Simulation summary

We ran AM05 on B2CS (No. 122) and found that its computed band gap is 1.20 eV. We ran HSE12 on a two-dimensional crystal of AuInTe2 and found that its ionization energy is 6.37 eV. When neutral antisite Pt on the Co sublattice (site 1 of 2) in Co4PtNi3 (No. 51) (32-atom cell) is calculated with r²SCAN+rVV10, the density of states within about 0.4 eV of the Fermi level is 0.833 states/eV per atom, the spin polarisation near the Fermi level is -67.94 %, the net spin moment of the cell is 39.77 μB and the largest spin moment on one atom is 2.062 μB. We ran SevenNet-0 (machine-learned potential) on Cd2ZnHg5S2Te6 (Cm) and found that its formation energy is -0.30 eV/atom. When a neutral native In interstitial in Y3PtAuAgIn3 (No. 143) (27-atom cell) is calculated with r2SCAN, the density of states within about 0.4 eV of the Fermi level is 0.331 states/eV per atom. When Al substituting for Nb in NbIr3 (Pm-3m) (1 in 8) is calculated with r2SCAN, the density of states within about 0.4 eV of the Fermi level is 0.442 states/eV per atom. We ran N12 on Y2Pt2Sn(100) surface (No. 127) (7.6 Å film) (remark: doubtful: it includes the strain energy of another functional's geometry) and found that its surface energy is 1.48 J/m2. We ran PET-OMAD-S+D3(BJ) (machine-learned potential) on BaCuAs(001) surface (No. 198) (6.6 Å film) and found that its surface energy is 1.00 J/m2. When BaMg2FeH8 (P-3m1) is calculated with HSE06, the computed smallest direct gap is 3.686 eV. When Mg-site In (site 2 of 3) in Mg3HgZn2S6 (No. 8) (1 in 9) is calculated with r2SCAN, the lattice constant a is 14.86 Å, the lattice constant b is 3.980 Å, the lattice constant c is 9.458 Å, the mean distance from the doped site to its 4 nearest neighbours is 2.604 Å and the change in volume per atom is 1.695 %. We ran rMS-RPBEl on BaRhIn2(001) surface (No. 63) (4.0 Å film) (remark: doubtful: it includes the strain energy of another functional's geometry) and found that its surface energy is 0.80 J/m2. When Cd substituting for Zn in Ca3Cu2Zn2Sb4 (P-3m1) (1 in 6) is calculated with PBEsol, the substitution energy is 0.06 eV.